DFT results

Sb2SeTe2, 2D sheet, both in-plane lattice constants changed by +1.5% / HSE06 / calculated band gap Eg: 1.0 eV